First-principles data

Within PBE0, a defect pair of a calcium-for-zirconium substitution and a titanium-for-zirconium substitution (Ca_Zr–Ti_Zr) in baddeleyite (zirconium oxide) is found to have a pair binding energy for (Ca_Zr–Ti_Zr)^-2 from Ca_Zr^-2 + Ti_Zr^0 (> 0 is attractive) of 0.35 eV and a pair binding energy for (Ca_Zr–Ti_Zr)^-3 from Ca_Zr^-2 + Ti_Zr^-1 (> 0 is attractive) of -0.25 eV.

Within CCSD(T) embedded in RPA+, C migration by the interstitial mechanism in InP (zinc-blende, charge +2) is found to have a migration energy Em for 3D transport of 1.37 eV.

Within r2SCAN+U, the (100) surface of A-site-ordered perovskite LaCu3Fe4O12 (terminated by a half layer of Fe over 2 O) is found to have an energy of occupied surface states above the valence band maximum of 0.26 eV, an offset of the empty surface band minimum below the bulk CBM of 0.42 eV and a mean tensile surface stress (τ11 + τ22)/2 of 0.0 N/m.

Within hybrid DFT (HSE06), the (11-20) surface of Ba3Cr2S6 (R-3c) (terminated by 2 Ba over 2 S, from the bulk band edges) is found to have an EA of 1.77 eV.

The (112) surface of VFe2B4 (Immm) (ending in B over FeB) was studied in DFT (r2SCAN), where its work function φ equals 4.81 eV.

Within DFT (r2SCAN), the (101) surface of orthorhombic Sr2Si (Pnma) (ending in Sr over Si) is found to have a work function φ of 2.54 eV.

Within DFT (r2SCAN), the (011) surface of Zr3NiPt2ZnAl2 (Amm2) (terminated by Zn over ZrNiAl) is found to have a work function φ of 4.25 eV.

The (100) surface of AgAsS (Pnma) (terminated by Ag over S) was studied in DFT (r2SCAN), where its displacement of surface silver atoms away from the middle of the slab equals -0.47 angstrom.

Within hybrid DFT (HSE06), the (010) surface of Gd2NCl3 (Pbcn) (terminated by 0.5 Cl (out of NCl) over Gd, Cl, NCl0.5 (out of NCl) and Cl, from the bulk band edges) is found to have an EA of 2.07 eV.

Within DFT (r2SCAN), orthorhombic perovskite barium hafnium sulfide is found to have a formation energy per atom of -2.14 eV atom⁻¹.

Oxygen on the fluorine site (O_F) in yttrium oxide fluoride (YOF) (Pnma) was studied in r2SCAN with HSE06 band edges, where its photoluminescence linewidth at 300 K for recombination of a conduction-band electron with the defect in charge state 0 equals 0.72 eV.

Within r2SCAN with HSE06 band edges, a lanthanum monovacancy (V_La) in orthorhombic perovskite lanthanum gallium oxide (at the defect's most favorable μ limit) is found to have a defect formation energy ΔHD,q (q = +3, EF = EV) of 3.55 eV, a defect formation energy ΔHD,q (q = +1, EF = EV) of 4.11 eV, a defect formation energy ΔHD,q (q = 0, EF = EV) of 5.67 eV, a defect formation energy ΔHD,q (q = -1, EF = EV) of 6.92 eV, a defect formation energy ΔHD,q (q = -2, EF = EV) of 7.52 eV and a defect formation energy ΔHD,q (q = -3, EF = EV) of 8.90 eV.